DFT (r2SCAN) run on amorphous 3:1:1 indium-gallium-zinc oxide, In atom (with a share of the trapped electrons; neighbours O at 2.15, 2.17 and 2.26 Å; nearest metal Zn at 2.52 Å; 2.68 Å from the defect) at interstitial H (charge -1; as a hydroxyl; nearest metals In at 2.4 Å, In at 2.7 Å, In at 2.7 Å, In at 3.0 Å and Ga at 3.2 Å) (remark: not checked against measurements; a learned potential made the glass; the structure isn't a minimum in HSE06; it may ionize in a larger cell; metals trap two of the electrons, and in HSE06 such forms are almost never as stable as charge +1; without the cell's charged background, about 0.2 eV higher per unit of positive charge; with the core hole its sign may differ) finished: initial-state In 1s binding-energy shift (relative to its element's mean in the defect-free film) = 0.38 eV, initial-state In 1s binding-energy shift (relative to the same atom without the defect) = 0.06 eV
r2SCAN with HSE06 band edges run on Pb₂ZrTiO₆ (lead zirconium titanium oxide) in R3m, No. 160, interstitial Au, using elemental reference phases for the atomic chemical potentials (remark: a lower state may be missing; not checked against measurements) finished: formation energy with Fermi level in mid gap = 3.82 eV, most stable charge with Fermi level in mid gap = 1 e